ordered Ta0.5Nb0.5P [Imm2, no. 44] / PET-MAD-S 1.6+D3(BJ) (machine-learned potential) / polycrystalline shear modulus in the Voigt-Reuss-Hill approximation 101.2 GPa / isotropic Young's modulus in the Voigt–Reuss–Hill (VRH) scheme 254.1 GPa / Poisson's ratio (Hill) 0.256 / longitudinal sound speed in the polycrystalline material 5.867 km/s / transverse elastic wave velocity in the polycrystal 3.362 km/s / Debye characteristic temperature from elastic data 445.3 K
NbSSe, nanosheet, in the unit cell of MoSSe / rSCAN (remark: doubtful) / workfunction 5.95 eV
GeSc2Se2Te2 [Imm2, no. 44], uniaxially strained by -3% along [001], zero transverse strain / DFT-PBE (remark: doubtful: the gap is so narrow that the bands may be crossed or inverted) / calculated direct gap Eg,dir 0.469 eV
In2GaAlP4 [P-4m2, no. 115] / DFT (LDA) / mh* (harmonic average over directions) 0.196 m_e
WTiV2O8 [C2/m, no. 12], ε_[100] = +4.5%, uniaxial / DFT-PBE / DOS near EF (about ±0.4 eV) 0.503 states/eV per atom / spin polarization near EF 71.84 % / highest spin moment of any atom 1.508 μB / strain energy 9.951 meV atom⁻¹ / applied uniaxial stress (σ > 0 for tension) 7.115 GPa
ordered Cd0.5Hg0.5Se [P-4m2, no. 115], biaxially strained by -0.5% in the (001) plane / SevenNet-l3i5+D3(BJ) (machine-learned potential) / mean atomic volume 29.1 Å³/atom
Pt3Al7 [Im-3m, no. 229] / DFT (LDA) / a 8.682 Å / D_calc 7.857 g/cm3 / nearest-neighbor distance averaged over all atoms 2.537 Å / shortest center-to-vertex distance in the Pt coordination polyhedron 2.522 Å / d_max from Pt to its first coordination shell 2.761 Å
magnesium thiochromite [Fd-3m, no. 227], at a pressure of 5 GPa / r²SCAN+rVV10 / bulk modulus 114 GPa